Computed values

The neutral point defect Se_i in monoclinic Ca5MnSe6 (space group #12) (36 atoms per supercell, pure elements as reference) was studied in HSE06 hybrid DFT (remark: doubtful: it includes the strain energy of another functional's geometry), where its formation energy equals 1.83 eV.
The neutral point defect N_i in hexagonal PdAu3Cu2In3 (space group #189) (27 atoms per supercell, pure elements as reference) was studied in r²SCAN+SOC (remark: doubtful: it includes the strain energy of another functional's geometry), where its formation energy equals 2.17 eV.